Computed values

Compound  Space group  Functional  Result
ScMgIrZn  F-43m  r²SCAN  plasma frequency 5.87 eV; rms Fermi velocity 6.43 ×10⁵ m/s; resistivity times mean free path 9.39 ×10⁻¹⁶ Ω m²
Sr6AgAl  I4/mmm  r²SCAN  mean Bader basin volume (Sr) 39.8 Å³; mean Bader basin volume (Ag) 47.8 Å³; mean Bader basin volume (Al) 56.1 Å³
Y2Rh5Zn2Sn  P4/mbm  r²SCAN  electrons per atom (filled shells, Sn 5s) 1.3; band centre from the Fermi level (filled shells, Sn 5s) -8.02 eV; electrons per atom (filled shells, Sn 5p) 2.7; band centre from the Fermi level (filled shells, Sn 5p) -3.32 eV
BiAuS2  R-3m  r²SCAN+rVV10  electron density of states mass 0.37 m_e; effective density of conduction states at 300 K 5.7e+18 per cm³; distance to the next conduction band 1.27 eV; hole mass 0.72 m_e; hole density of states mass 4.3 m_e; effective density of valence states at 300 K 2.3e+20 per cm³
Ti6RuTe2  P-62m  r²SCAN  electrons per atom (filled shells, Ti 3d) 3.0; band centre from the Fermi level (filled shells, Ti 3d) -1.63 eV; electrons per atom (filled shells, Ru 4d) 7.3; band centre from the Fermi level (filled shells, Ru 4d) -2.88 eV; electrons per atom (filled shells, Te 5s) 1.6; band centre from the Fermi level (filled shells, Te 5s) -13.36 eV
SrIn2Sn2  P-3m1  r²SCAN  mean Bader basin volume (Sr) 21.7 Å³; mean Bader basin volume (In) 29.0 Å³; mean Bader basin volume (Sn) 39.4 Å³
CdClF  R-3m  r²SCAN+rVV10  field gradient Vzz (F) -0.056 ×10²¹ V/m²; field gradient's asymmetry (F) 0.00
Sc4Pd3Pt  R-3m  r²SCAN  bulk modulus 129 GPa